Calculated properties

Q: What does ωB97M-V/SMD//B3LYP-D4 with 12 explicit outer waters give for the aqueous [SiO(C$_2$H$_3$NO$_2$)(OH)$_2$]²⁻ ion (tetrahedral, singlet, ligand bound by 1 O on N; ligand, in any protonation state: acetohydroxamate)?
A: The total intrinsic atomic orbital charge on the outer waters is -0.63 e.

Task: estimate the r2SCAN+rVV10 result for polar orthorhombic (Pca21) Hf0.5Zr0.5O2 with Ca on 3.12% of the cation sites and compensating vacancies on 1.56% of the O sites ((111) film at +2% biaxial strain, one quasi-random Zr16Hf15CaO63 cell, uniform polarization reversal with the polar and spacer layers swapping roles) (remark: this method missed its lab check; another path to the same state is lower; real films switch at far lower fields).
Answer: intrinsic coercive field from the path's steepest slope (forward) 12.9 MV/cm and intrinsic coercive field from the path's steepest slope (backward) 12.3 MV/cm

Q: What does LC-ωPBE-D3(BJ)/SMD//B3LYP-D4 give for the aqueous cleavage of the Si-O bond of Si(CH2SiH3)(OH)2-OSiH3 (a cluster model of a low-k film or a silane's monolayer) by acid hydrolysis with H3O⁺ (3 further explicit waters, etchant at 1 mol/L, associative path) (remark: this method missed its lab check; probably too high, as the hydronium must stay beside the bond)?
A: The Gibbs energy barrier at 25 °C (largest rise from the reactants or any minimum reached first) is 99.7 kJ/mol and the log10 of the Eyring rate per bond in s⁻¹ (25 °C, 1 mol/L of etchant) is -4.7.

Q: What does transition-state theory on r2SCAN+rVV10 give for the reaction N-H* + HfCp(NMe2)3 → N-Hf(C5H5)(NMe2)2* + HNMe2 (HfCp(NMe2)3 = (cyclopentadienyl)tris(dimethylamido)hafnium) at a full inhibitor layer of CF3COOH (bound by CF3COOH + NH2* → C2O2F3* + NH3; 3.4 per nm²), less one molecule per cell, on a-Si$_3$N$_4$ with 4.3 NH$_2$/nm² and 4.3 NH/nm² (in-plane cell area 1.16 nm², pressure of the gas 10 Pa) (remark: not checked against measurements; an unconfirmed saddle; its edge-sharing tetrahedra may be unusually reactive; one patch of a glass that a learned potential made; the slab has a lower form; with estimated vibrations)?
A: The log10 of the net rate per site in s⁻¹, ignoring competing reactions (150 °C) is -13.7, the log10 of the net rate per site in s⁻¹, ignoring competing reactions (250 °C) is -12.3 and the log10 of the net rate per site in s⁻¹, ignoring competing reactions (350 °C) is -11.4.

Q: What does ωB97M-V/SMD//B3LYP-D4 give for the breaking of the Ge-O bond in Ge(OH)$_3$-OH with HF$_2$⁻ as the aqueous etching species (1 M etchant, 3 more waters treated explicitly, associative channel) (remark: this method missed its lab check)?
A: The Gibbs energy barrier at 25 °C (largest rise from the reactants or any minimum reached first) is 26.3 kJ/mol, the log10 of the Eyring rate per bond in s⁻¹ (25 °C, 1 mol/L of etchant) is 8.2 and the log10 of the second-order Eyring rate constant per bond in L mol⁻¹ s⁻¹ (25 °C, dilute limit) is 8.2.

Task: estimate the r²SCAN result for an H atom (neighbours Ga at 1.57 Å (which has 3 O), In at 2.44 Å (5 O); nearest O at 2.53 and 2.70 Å) at interstitial H (charge -1; as H on metal; nearest metals Ga at 1.6 Å, In at 2.4 Å, Zn at 2.9 Å, Ga at 2.9 Å and Ga at 3.0 Å) in amorphous indium gallium zinc oxide with an atomic ratio of In:Ga:Zn = 1:3:6 (remark: such values missed their lab check, which had only other elements; a learned potential made the glass; usually not the lowest form at this charge).
Answer: quadrupole coupling C_Q of ²H 0.077 MHz and field-gradient asymmetry η 0.05

Q: What does r2SCAN ΔSCF on HSE06 geometries give for an O atom (bonded to 2 Ga at 1.86 to 1.96 Å and 1 Zn at 1.93 Å; 3.1 Å from the defect's centre; 3.4 Å into the amorphous InGaZnO4 from the interface) at an O vacancy with added 2 F (charge 0; 2.9 Å into the amorphous InGaZnO4 from the interface) in a stack of simulation model 2 of a non-crystalline SiO$_2$ layer over non-crystalline InGaZnO$_4$ (remark: atoms' shifts narrowly missed their lab check; one small model of the interface; includes a wider rearrangement of the stack)?
A: The core-level O 1s binding-energy shift (relative to the mean line inside the amorphous InGaZnO4 without the defect) is 0.00 eV.

Task: estimate the rev-vdW-DF2 result for the loss of chlorine from Al(N(CH$_3$)$_2$)2Cl* to form Al(N(CH$_3$)$_2$)2* and Cl* on aluminum-terminated Al$_3$Ti(110) (remark: this method puts whole depositions too far uphill).
Answer: reaction energy (each species adsorbed separately) 0.33 eV

Q: What does r²SCAN give for interstitial zinc (Zn$_\text{i}$) diffusion in hexagonal GaN (path: the lowest for long-range travel within one plane, charge +2) (remark: a rival form or path lies close; not checked against measurements)?
A: The lowest principal value of the saddle's elastic dipole less the ground state's orientation average (positive if it expands the crystal) is -0.1 eV, the middle principal value of the saddle's elastic dipole less the ground state's orientation average (positive if it expands the crystal) is 4.6 eV and the highest principal value of the saddle's elastic dipole less the ground state's orientation average (positive if it expands the crystal) is 10.5 eV.

Q: What does r²SCAN give for In-substituted wurtzite Al$_{0.67}$Sc$_{0.33}$N (12.5% cation-site substitution) (single-domain, fully relaxed Al$_{26}$Sc$_{16}$In$_6$N$_{48}$ supercell, one special quasi-random structure) (remark: not checked against measurements)?
A: The piezoelectric constant e33 is 2.24 C/m², the piezoelectric constant e31 is -0.67 C/m², the piezoelectric constant e15 is -0.25 C/m² and the piezoelectric constant e31,f of a clamped film is -2.00 C/m².

Q: What does r²SCAN give for bulk Ge (Fd-3m) containing Si_Ge defects at a site fraction of 0.463% (2.0×10²⁰ cm⁻³) (neutral dopants arranged periodically, fixed undoped r2SCAN cell, without spin-orbit interaction, E$_c$ evaluated at L) (remark: not checked against measurements)?
A: The band velocity relative to the undoped band's (corrected for the array's band folding, conduction band, at the level that one electron per dopant would reach) is 1, the spectral weight kept by the unfolded band (conduction band, at the level that one electron per dopant would reach) is 100 %, the share of the band on Si (conduction band, at the level that one electron per dopant would reach) is 0.4 % and the share of the band on the replaced atom before doping (conduction band, at the level that one electron per dopant would reach) is 0.5 %.

Q: What does HSE give for La on Hf's site in a stack of monoclinic HfO2(001) between Ti3AlC(001) electrodes (2.8 Å from the electrode's outer plane at interface 1, at a site bonded to 6 O, 7.5×10¹³ per cm²) (remark: one site in one model; run without spin; only its sign was checked against measurements)?
A: The shift of the electron barrier (positive if the effective work function rises) is 0.12 eV.

Q: What does HSE06 on r2SCAN+rVV10 geometries give for polar Pca2₁ Hf$_{0.5}$Zr$_{0.5}$O$_2$ containing Mn on 6.25% of cation sites together with compensating O-site vacancies on 3.12% of O sites (zero stress, single Hf$_{15}$Zr$_{15}$Mn$_2$O$_{62}$ SQS, homogeneous polarization switching via Pbcm, O ions crossing the cation planes)?
A: The calculated band gap (at the transition state) is 3.79 eV.

Task: estimate the r²SCAN result for a carbon dopant on an oxygen site in yttrium aluminum garnet (Y$_3$Al$_5$O$_{12}$).
Answer: unpaired electrons (charge +4) 0.0, unpaired electrons (charge +3) 1, unpaired electrons (charge +2) 0.0, unpaired electrons (charge +1) 1, unpaired electrons (charge 0) 0.0 and unpaired electrons (charge -1) 1

Task: estimate the transition-state theory with Eckart tunneling on PW6B95-D3(BJ)//ωB97X-D3(BJ) result for the gas-phase oxidative addition RhCl(CO) + HCl → RhHCl2(CO) (remark: the same calculation in ωB97M-V missed its lab check on rates; needs a change of spin, so may be far slower; may be far slower at low pressure; a path in another spin may be far faster).
Answer: log10 of the rate constant in cm³ molecule⁻¹ s⁻¹ (100 °C, triplet path, high-pressure limit) -17.7, log10 of the rate constant in cm³ molecule⁻¹ s⁻¹ (200 °C, triplet path, high-pressure limit) -16.4, log10 of the rate constant in cm³ molecule⁻¹ s⁻¹ (300 °C, triplet path, high-pressure limit) -15.5 and log10 of the rate constant in cm³ molecule⁻¹ s⁻¹ (400 °C, triplet path, high-pressure limit) -14.9

Task: estimate the r2SCAN molecular dynamics result for one impact of a neutral 50 eV Ar atom on bare W(110) (incident along the normal, on a line that passes 0.87 Å from W at the top and 0.84 Å from W 2.1 Å below the top, slab at 0 K, depths below the host's highest atom, negative above it) (remark: one trajectory, not a mean).
Answer: kinetic energy of the slab (at 0.8 fs) 0.00 eV, kinetic energy of the slab (at 5 fs) 0.00 eV, kinetic energy of the slab (at 9.2 fs) 0.00 eV, kinetic energy of the slab (at 13.4 fs) 0.00 eV, kinetic energy of the slab (at 17.7 fs) 0.05 eV and kinetic energy of the slab (at 22.9 fs) 3.83 eV

Q: What does r2SCAN with semicore states give for an O atom (bonded to 1 In and 3 Zn at 1.90 to 2.16 Å) in amorphous indium gallium zinc oxide with an atomic ratio of In:Ga:Zn = 2:1:3 (pristine, quenched model 2) (remark: such values missed their lab check; a learned potential made the glass)?
A: The quadrupole coupling C_Q of ¹⁷O is 3.35 MHz.

Q: What does PBE0-D3(BJ)/SMD//B3LYP-D4 give for the aqueous cleavage of the Si-O bond of Si(OSiH3)(OH)F-OSiH3 (a cluster model of SiO2) by HF (3 further explicit waters, etchant at 1 mol/L, an alternative to the lowest path found, associative path) (remark: this method missed its lab check)?
A: The Gibbs energy barrier at 25 °C (largest rise from the reactants or any minimum reached first) is 48.2 kJ/mol.

Task: estimate the HSE06 on r2SCAN+rVV10 geometries result for a free-standing (110) film of 6 cation layers cut from tetragonal (P42/nmc) HfO2 (indexed on a 3.6 × 3.6 × 5.2 Å cell, with 1 × (3 O replaced by 2 N) on each face per 26 Å² cell) (remark: not checked against measurements).
Answer: energy of the crystal that it was cut from relative to the bulk monoclinic (P21/c) phase 154.7 meV per cation

Q: What does GGA-PBEsol give for Pb solute occupying a host-atom site in the Σ5 (210)/[001] symmetric tilt GB of fcc Al (GB coverage: 1 Pb/(0.18 nm²), loading: tension along the GB normal, T: 0 K, lateral lattice: fixed, bicrystal: 32 sites, min. width: 4.0 Å, GB spacing: 15 Å) (remark: not checked against measurements; usually a few % past an instability)?
A: The ideal tensile strength (the highest normal stress) is 6.4 GPa.

Q: What does ωB97X-D3(BJ) give for gaseous Ru(acac)2(CO)⁺ (doublet, cation of: bis(acetylacetonato)(carbonyl)ruthenium)?
A: The Hirshfeld charge on the Ru atom is 0.72 e, the Hirshfeld charge on each acetylacetonato ligand is 0.08 e, the Hirshfeld charge on the carbonyl ligand is 0.12 e, the Hirshfeld spin population on the Ru atom is 0.82, the Hirshfeld spin population on each acetylacetonato ligand is 0.11 and the Hirshfeld spin population on the carbonyl ligand is -0.03.

Task: estimate the scalar-relativistic r2SCAN result for an isolated pair of neutral Br and Cs atoms (lowest electronic state found).
Answer: highest occupied orbital energy (2.2 Å apart) -4.19 eV, highest occupied orbital energy (2.4 Å apart) -4.75 eV and highest occupied orbital energy (2.6 Å apart) -5.02 eV

Q: What does HSE give for a vacancy of O next to a vacancy of Sn in rutile SnO2 (P42/mnm) (in its lowest form at each charge) (remark: the supercell may bias an open shell's anisotropy; not checked against measurements)?
A: The change in formation energy at a hydrostatic volume change of -1.5% (charge -1, Fermi level at the valence band top) is 111 meV, the change in formation energy at a hydrostatic volume change of +1.5% (charge -1, Fermi level at the valence band top) is -146 meV, the change in formation energy at -2% biaxial strain in the (001) plane (charge -1, Fermi level at the valence band top) is 255 meV, the change in formation energy at +2% biaxial strain in the (001) plane (charge -1, Fermi level at the valence band top) is -433 meV, the change in formation energy at -1% strain under uniaxial stress along [100] in the most favourable orientation (charge -1, Fermi level at the valence band top) is 22 meV and the change in formation energy at +1% strain under uniaxial stress along [100] in the most favourable orientation (charge -1, Fermi level at the valence band top) is -51 meV.

Task: estimate the r²SCAN result for 3C-SiC:P (F-43m, [P] = 3.0×10²¹ cm⁻³, 6.25% of Si sites) (without spin-orbit coupling, periodic arrangement of neutral dopant atoms, undoped bulk r2SCAN cell dimensions) (remark: not checked against measurements).
Answer: Fermi level above the conduction band edge 0.931 eV